Simulation summary

At the DFT (PBE) level, PtCoOSe in R3m (-1.2% biaxial strain in the (10-10) plane) shows a theoretical E_g of 0.00 eV.
According to r2SCAN+rVV10, SnGeP₂ in #160 has a theoretical minimum direct band gap of 1.236 eV.
At the rigid-ion Morse (force field) level, zirconium titanate in #65 (uniaxial strain ε = -0.75% along [001]) shows a volume of 11.6 Å3/atom.
At the DFT (PBEsol) level, Hf3ZrO8 in P1 (+3% shear strain between [010] and [001]) (remark: doubtful) shows a m_h* (harmonic average over directions) of 2.664 mₑ.
At the DFT-LDA level, GaAlPSb in Pmm2 shows a theoretical E_g of 0.18 eV.
At the PBEsol+D3(BJ) level, the aluminum gallium phosphide AlGa₂P₃ in #44 (external pressure of 8 GPa) shows a theoretical minimum direct band gap of 1.745 eV.
According to GLLB-SC, Ge2NF in Aem2 (at 3 GPa) has a theoretical E_g of 0.98 eV.
At the DFT (PBEsol) level, a freestanding sheet of titanium dibromide shows an ionization energy of 4.33 eV.
At the DFT (PBEsol) level, a freestanding sheet of hafnium diselenide (ε_biax = -1% in plane) shows an average nearest-neighbor distance of 2.666 Å, a geometric thickness (center to center of the outermost atoms) of 3.366 Å, a minimum distance from Se to its nearest neighbors of 2.666 Å and a distance from Se to its farthest first-shell neighbor of 2.666 Å.
At the SevenNet-0 (machine-learned potential) level, the magnesium zirconium titanium oxide Mg₂ZrTiO₆ in #146 shows a volume of 11.2 Å3/atom.
According to DFT (PBE), Pd4ZnPb in P-6m2 (on the lattice of Ni4ZnPb) has a DOS within ~0.2 eV of E_F of 0.322 states/eV per atom.
According to DFT-LDA, Ti2Nb2Co5Ni in P4/mmm (+1.5% uniaxial strain along [110]) has a magnetic moment of 0.19 μ_B/atom.
According to PET-OMat-S (machine-learned potential), InGa2As3 in P3m1 has a volume of 25.8 Å3/atom.
At the PET-OMAD-S (machine-learned potential) level, zinc tin nitride in #187 (remark: doubtful: it includes the strain energy of another functional's geometry) shows a formation energy of 0.70 eV/atom.
According to HSE06@PBE, the tungsten molybdenum oxide W₂MoO₉ in #65 (uniaxial strain ε = +1% along [010]) has a theoretical minimum direct band gap of 2.583 eV.
In the lab, unstrained SrTiO3 (cubic perovskite, Pm-3m) shows a smallest direct gap of 3.75 eV (Γ-Γ). According to GW (G₀W₀@PBE), cubic SrTiO3 in Pm-3m (+3% uniaxial strain along [111], other dimensions held) has a theoretical minimum direct band gap of 3.369 eV.